First-principles data

Crystal	System	Method	Remark	Result
clean (0001) surface of ruthenium	C atom (in C10H9Ru; bonded to H, 2 C and Ru; one of 7 alike) of reacted RuCp2 (split into C10H9Ru (on Ru) and H (on Ru)), areal coverage of 0.99 per square nanometer	r2SCAN ΔSCF on r2SCAN+rVV10 geometries	not checked against measurements; other products may be lower	ΔBE(C 1s) vs. C bonded to H, 2 C and Ru in RuCp2(g) after adding Φ of the adsorbate-free surface -0.73 eV; initial-state part of the C 1s shift (relative to C bonded to H, 2 C and Ru in gaseous RuCp2, after adding the adsorbate-free surface's work function) 1.72 eV; final-state (screening) part of the C 1s shift (relative to C bonded to H, 2 C and Ru in gaseous RuCp2, after adding the adsorbate-free surface's work function) -2.45 eV
Si(100)-(2×1), with one H on each dimer atom	C atom (in C11H21O2; bonded to H, O and 2 C) of reacted 2,2,6,6-tetramethyl-3,5-heptanedione (enol) (turned into C11H21O2 (with H from the slab, on Si)), coverage 0.42 per nm²	HSE06 ΔSCF on r2SCAN+rVV10 geometries	not checked against measurements; other products may be lower	core-level C 1s binding-energy shift (relative to C bonded to O and 2 C in gaseous Hthd, 1.25, 1.43 and 1.53 Å from its heavy neighbours) -1.68 eV
(101) face of alpha-cristobalite SiO₂ with 2.4 O-bound trimethylsilyl groups and 2.4 OH groups per square nanometre	C atom (in C5H8O2; bonded to O and 2 C, and to C of the surface) of reacted acetylacetone (enol) (turned into C6H11O2 (with CH3 from the slab, on Si)), areal coverage of 0.61 per square nanometer	r2SCAN ΔSCF on r2SCAN+rVV10 geometries	not checked against measurements; one of several forms of this termination; other products may be lower	ΔBE(C 1s) vs. C bound to O and 2 C in Hacac(g), with bonds of 1.31, 1.38 and 1.49 Å to heavy atoms -1.38 eV; initial-state part of the C 1s shift (relative to C bonded to O and 2 C in gaseous Hacac, 1.31, 1.38 and 1.49 Å from its heavy neighbours) -0.65 eV; final-state (screening) part of the C 1s shift (relative to C bonded to O and 2 C in gaseous Hacac, 1.31, 1.38 and 1.49 Å from its heavy neighbours) -0.73 eV
alpha-Al₂O₃	C_Al–N_O, charge 0, atom: C with 1 N at 1.29 Å and 2 O at 1.36 to 1.37 Å, part of the defect	PBEsol ΔSCF on r2SCAN geometries	such values missed their lab check; less sure, as charge may have moved towards the hole	C 1s core-level shift with respect to C_Al in the +1 charge state -2.03 eV
hydroxyl-covered monoclinic HfO₂(-111) with OH densities of 2.3 nm⁻² (terminal) and 2.3 nm⁻² (bridging)	C atom (bonded to H and 2 C; one of 5 alike) of intact adsorbed PhSH, areal coverage of 0.76 per square nanometer	PBEsol ΔSCF on r2SCAN+rVV10 geometries	not checked against measurements	core-level C 1s binding-energy shift (relative to C bonded to H and 2 C in gaseous PhSH, 1.39 and 1.39 Å from its heavy neighbours) -0.68 eV
clean (111) surface of iridium	C atom (in C2H6B; bonded to 3 H and B, and to Ir of the surface) of reacted BMe3 (split into C2H6B (on Ir) and CH3 (on Ir)), areal coverage of 0.98 per square nanometer	PBEsol ΔSCF on r2SCAN+rVV10 geometries	not checked against measurements; other products may be lower	core-level C 1s binding-energy shift (relative to C bonded to 3 H and B in gaseous BMe3, after adding the adsorbate-free surface's work function) -0.76 eV
InGaZnO₄ (amorphous, 6.9 surface OH per nm²)	C atom (in a molecule with no bond to the surface; bonded to 3 H and Si; one of 6 alike) of intact adsorbed SiMe3(NHSiMe3), areal coverage of 0.86 per square nanometer	PBEsol ΔSCF on r2SCAN+rVV10 geometries	not checked against measurements; one small patch, and a learned potential made the glass; the surface is metastable, as it has a lower form	core-level C 1s binding-energy shift (relative to C bonded to 3 H and Si in gaseous SiMe3(NHSiMe3)) -0.42 eV